Simulation summary

## CsLiHgTe$_{2}$ (I-4m2), H$_\text{i}$ defect
HSE06 results
remark: further charges may be stable
(1+/1−) defect level above the top of the valence band: 1.43 eV
(1+/1−) defect level below the bottom of the conduction band: 0.08 eV

## EuF12Sb2 (C2)
r²SCAN+rVV10 results
nearest-neighbour bond length d(Sb–F): 1.86 Å
nearest-neighbour bond length d(Eu–F): 2.41 Å

## Ruddlesden-Popper Sr$_{2}$TiO$_{4}$, Pr$_\text{Sr}$ defect, under the most favorable growth conditions for the defect
r²SCAN with HSE06 band edges results
remark: Its formation energy is below zero at every Fermi level, so either the crystal takes up this defect in bulk, or a competing phase that would limit it isn't listed
formation energy E$_{f}$ of the defect with charge +1 for a Fermi level at the top of the valence band: -4.06 eV
formation energy E$_{f}$ of the defect with charge 0 for a Fermi level at the top of the valence band: -0.55 eV

## Zn$_{2}$TeSe (I-42d), Li$_\text{Zn}$ defect
HSE06 results
(0/1−) defect level above the top of the valence band: 0.06 eV
(0/1−) defect level below the bottom of the conduction band: 2.23 eV

## Ta$_{2}$C(001) surface (Pnma), half a layer of Ta termination above C, C and 4 Ta
r2SCAN results
γ$_{surf}$: 3.74 J/m^2

## ScGa$_{7}$N$_{8}$ (Cm), self-localized hole
r2SCAN results
remark: no self-trapped carrier was found
self-trapping energy: 0.00 eV

## Ti$_{3}$AlN(010) surface (Cmcm), half a layer of Al termination above 2 Ti
r2SCAN results
mean tensile surface stress (τ$_{11}$ + τ$_{22}$)/2: 2.4 N/m

## EuSn(001) surface (Cmcm), half a layer of EuSn termination above EuSn
r2SCAN results
shift of the outer Eu atoms toward the vacuum, relative to the slab midplane: -0.06 Å
shift of the outer Sn atoms toward the vacuum, relative to the slab midplane: 0.02 Å